DFT results

Crystal, Symmetry, System, Method, Remark, Result
"gallium zinc oxide (amorphous, 2 Ga per 1 Zn)", -, "O atom (bonded to 2 Ga and 1 Zn at 1.80 to 2.02 Å), quenched, defect-free, sample ID 2", r2SCAN, such values missed their lab check; a learned potential made the glass, nuclear quadrupole coupling constant C_Q of ¹⁷O -4.83 MHz; quadrupolar asymmetry parameter ηQ 0.76
Mg1 O1, -, "Cd(Mg) center, 1 × 10²⁰ neutral defects per cubic centimeter", PBEsol (partly with r2SCAN force constants) + T-matrix and Boltzmann transport, the same calculation in r2SCAN missed its lab check, mean phonon-defect scattering rate at 2 THz (mass perturbation only) 2.1 ns⁻¹; mean phonon-defect scattering rate at 3 THz (mass perturbation only) 26 ns⁻¹; mean phonon-defect scattering rate at 4 THz (mass perturbation only) 330 ns⁻¹; mean phonon-defect scattering rate at 6 THz (mass perturbation only) 69 ns⁻¹; mean phonon-defect scattering rate at 8 THz (mass perturbation only) 27 ns⁻¹; mean phonon-defect scattering rate at 12 THz (mass perturbation only) 20 ns⁻¹
"amorphous Si3N4 film surface with NH2 and NH site densities of 4.3 and 4.3 nm⁻², respectively", -, "WOCl4 adsorbed, surface cell area 1.16 nm²", ωB97M-V//r2SCAN+rVV10, not checked against measurements; includes a surface proton's move; one patch of a glass that a learned potential made; the slab has a lower form, "molecular E_ads, negative for exothermic adsorption -2.03 eV"
gaseous HfCl(NH3)⁺, -, "singlet, cation of: amminechlorohafnium", B2GP-PLYP-D3(BJ)//ωB97X-D3(BJ), -, singlet–triplet electronic energy gap (ET − ES) 0.26 eV
reaction W((CH3)3CN)(N(CH3)2)2* → W(N(CH3)2)2* + (CH3)3CN* on Si-terminated tetragonal WSi2(112), -, -, rev-vdW-DF2, -, "transition-state W–N bond length for the bond being broken 2.28 Å; ν‡ (magnitude of the imaginary frequency, fixed slab) 133 1/cm; net Bader charge of the adsorbate at the transition state -1.94 e; zero-point energy correction to the forward activation energy -0.07 eV"
"amorphous multicomponent oxide with In, Ga and Zn cations in a mole ratio of 2:1:1", -, "O atom (bonded to 1 In and 2 Ga; 3.96 Å from the defect) at interstitial H (charge -1; as H on metal; nearest metals Ga at 1.5 Å, In at 2.3 Å, In at 2.9 Å, In at 3.1 Å and In at 3.3 Å)", LAK on r2SCAN geometries, such values missed their lab check; a learned potential made the glass; usually not the lowest form at this charge; includes a lasting rearrangement of the glass, nuclear quadrupole coupling constant C_Q of ¹⁷O 3.74 MHz
copper at the coincidence-lattice interface of molybdenum (110) with the tantalum-terminated (0001) face of WC-type TaN, -, "A = 1.05 nm² per solute, coincidence lattice of 15:14 surface meshes, azimuthal rotation 0.4°, TaN strained by 1.4% and -0.7%", PBEsol, "the same calculation in r2SCAN missed its lab check; an idealized interface, with no sites tried inside the TaN", "ΔW_sep per solute atom (Rice-Wang), solute on the Mo fracture surface, negative for embrittlement -0.51 eV"
amorphous SiO2 surface with an OH density of 4.1 nm⁻², -, "full inhibitor layer of butyl(dimethylamino)dimethylsilane (bound by SiMe2(nBu)(NMe2) + H* → SiC6H15* + C2H7N), 1.45 nm² supercell, coverage of 2.1 molecules/nm²", HSE06-D3(BJ)//r2SCAN+rVV10, r2SCAN+rVV10 missed its lab check on layers' densities and losses; one patch of a glass that a learned potential made; the slab has a lower form, "mean reaction energy, ΔE_rxn, per molecule -1.29 eV; adsorption reaction energy of the weakest-bound molecule in the layer (negative = exothermic) -1.43 eV"
nitrogen incorporated in place of oxygen in a low-density amorphous InGaZnO4 network (mass density 5.53 g/cm³), -, "charge 0, with N bonded to Zn at 1.99 Å, In at 2.18 Å, In at 2.41 Å, In at 2.48 Å", r2SCAN, a learned potential made the glass, atoms-in-molecules (AIM) charge on that nitrogen atom -1.17 e
"bare CoSi2(111), ending in a Si-Co-Si trilayer", -, "O atom (bonded to H and C, and to Si of the surface) of intact adsorbed EtOH, coverage 0.91 per nm²", PBEsol ΔSCF on r2SCAN+rVV10 geometries, not checked against measurements, "core-level O 1s binding-energy shift (relative to O bonded to H and C in gaseous EtOH, after adding the adsorbate-free surface's work function) 0.51 eV"
cubic Ir, Fm-3m, carbon interstitial at an intrinsic-type stacking fault with (111) fault plane, r2SCAN, -, "Bader charge on C at the most stable fault site -0.69 e; d_min(C–X) at the minimum-energy site in the fault, X = any neighbouring atom 2.031 Å; net atomic charge of C from Bader analysis, far from the fault -0.67 e; nearest-neighbor distance of C far from the fault 2.032 Å; relaxation volume at a bulk-like site far from the fault plane 8.2 Å³"
ZrCl4 adsorbed at the a-HfO2 surface with an F density of 6.7 per nm², -, "molecular adsorption, coverage 0.84 nm⁻²", HSE06-D3//r2SCAN+rVV10, "not checked against measurements; one small patch, and a learned potential made the glass; the surface is metastable, as it has a lower form; a bond of the surface opens", adsorption energy (negative if bound) -2.35 eV
YSi, Cmcm, "randomly placed Si vacancies, 6.2 per 100 lattice sites, or 12% of the Si sites, atoms at rest, averaged over directions", PBEsol + Kubo-Greenwood, "not checked against measurements; run without spin, though such a defect may be magnetic", ρ_res 137 μΩ·cm; residual resistivity per unit defect concentration 22 μΩ cm per % of sites
SiO2 on a 4H-SiC(1-100) substrate, -, O atom (bonded to 1 C at 1.47 Å and 1 Si at 1.65 Å with an angle of 128°; 1.2 Å into the amorphous SiO2 from the interface) in a stack, PBEsol ΔSCF on HSE06 geometries, atoms' shifts narrowly missed their lab check; one small model of the interface, core-level shift (CLS) of O 1s from its mean binding energy at interior sites of the amorphous SiO2 -0.32 eV; initial-state contribution to the O 1s core-level shift relative to the mean line inside the amorphous SiO2 0.60 eV; screening contribution to the O 1s binding energy shift relative to the average in the amorphous SiO2 interior -0.92 eV
bare Cu(100), -, "ordered monolayer of the alkyne C14H26 (R-C≡CH → RCC* + ½ H2, R = dodecyl), 3.94 molecules per nm², 1 per cell", rev-vdW-DF2, this kind of calculation missed its lab check, "SAM thickness (uncoated surface's top atom to molecules' top atom, H atoms excluded) 12.1 Å"
O1 Zn1, -, "(Ga(Zn) + V(Zn)) complex, charge +1, spin 1, about Cs symmetry, nucleus: O with 3 Zn at 2.00 to 2.01 Å, with the most spin, mean of 2 alike", HSE06, -, ¹⁷O principal hyperfine coupling constant (smallest in magnitude) 35.9 MHz; ¹⁷O principal hyperfine coupling constant (middle by magnitude) 36.1 MHz; largest-magnitude principal value of the ¹⁷O hyperfine tensor -153 MHz; core-polarisation term of the isotropic ¹⁷O HFCC 54.5 MHz
reaction HCl* → Cl* + H* on Al/Ni-terminated NiAl(110) precovered with 8.5 O per nm², -, supercell area of 0.94 nm², harmonic transition-state theory on r2SCAN+rVV10//rev-vdW-DF2, "the same calculation in rev-vdW-DF2 missed its lab check on clean surfaces' barriers; the barrier may be too high, as the path starts above the reactants' lowest state; the surface itself rearranges; the layer rearranges into a higher form than its reference, and a lower one may exist", "log₁₀ of the forward rate constant kf (s⁻¹) at 200 °C 3.6; log₁₀ of the forward rate constant kf (s⁻¹) at 300 °C 5.0; log₁₀ of the forward rate constant kf (s⁻¹) at 400 °C 6.0; log10 of the probability of reaction per impinging gas molecule at 300 °C, provided the layer does not block it -6.8"
Si(001) surface covered with SiO2, -, "Si dangling bond (backed by three Si, a centre of the Pb family) near the interface, at a depth of 1.0 Å in the Si from interface 1", HSE06, one site in one model, "total spin moment in charge state 0 1 μB; minimum bond length at the Si atom (Si–Si bond), charge state 0 2.312 Å; intrinsic atomic orbital charge, Si atom, q = 0 -0.12 e; max. Hirshfeld spin per atom (Si, q = 0) 0.62 μB"
"hydroxylated tetragonal SrTiO3(001), SrO-ended, with 3.3 OH that bridge two Sr and 3.3 lattice OH per nm²", -, "etch step HBr(g) → Br (on 2 Sr) + H (on 1 O) (HBr splitting its H-Br bond, starting over Sr and O), 1.21 nm² supercell", HSE06-D3(BJ)//r2SCAN+rVV10, "not checked against measurements; the surface is metastable, as it has a lower form", product energy with respect to the separated reactants -2.35 eV; energy change for the same dissociation on going from isolated reactants to the most stable product identified (whose bonding need not match the equation) -2.44 eV
reaction TiBr4* + SiH3* → TiBr3* + SiH3Br* on Si-terminated C49-TiSi2(021) (axes a < c < b), -, -, harmonic transition-state theory on rev-vdW-DF2, "this method missed its lab check on barriers; the surface itself rearranges; the barrier may be too low, as DFT didn't follow the whole path; DFT didn't follow the whole path", "lg(k_rev/s⁻¹) at 300 °C, site-normalised, unit coverages 6.5"
diamond-structure Ge (Fd-3m) in which In replaces 1.85% of the atoms (N_In = 8.1×10²⁰ cm⁻³), -, "neutral dopants arranged periodically, fixed undoped r2SCAN cell, without spin-orbit interaction, Ec evaluated at L", HSE06 on r2SCAN geometries, not checked against measurements; the band edge that is followed isn't the host's outermost in this method, computed Eg (undoped host) 0.752 eV
pair of neutral Ne and Rh atoms in vacuum, -, "lowest electronic state found, head-on collision, vs. center-of-mass energy", scalar-relativistic Hartree-Fock, not checked against measurements, distance of closest approach at 1000 eV 0.482 Å; distance of closest approach at 3000 eV 0.3156 Å
the first transition state in the aqueous cleavage of the Hf-O bond of Hf(OH)3-OHf(OH)3 (a cluster model of HfO2) by H2PO4⁻, -, "3 further explicit waters, etchant at 1 mol/L, a path on which the metal first binds the new group; at this point: Hf-O forms", ωB97M-V/SMD//B3LYP-D4, -, Wiberg bond index (WBI) for the Hf-O bond to the departing group 0.90; intrinsic atomic orbital partial charge on the central hafnium atom 1.75 e; net atomic charge of the leaving O from IAO population analysis -0.85 e; Wiberg bond index of the forming Hf–O bond 0.12
the aqueous oxidation of the In-P bond of In(OH)2(H2O)-PH2 (a cluster model of InP) by H2O2 with H3O⁺, -, "3 further explicit waters, etchant at 1 mol/L, its parts already together, multistep oxidation", PBE0-D3(BJ)/SMD//B3LYP-D4, this method missed its lab check; includes the metal's uptake of water; the metal may hold too few waters, Gibbs free energy change at 25 °C on going from the separated reactants to transition state 4 (breaking of the In-P bond) -317.9 kJ/mol; Gibbs energy ΔG of the post-reactive complex relative to the reactants at infinite separation (25 °C) -357.8 kJ/mol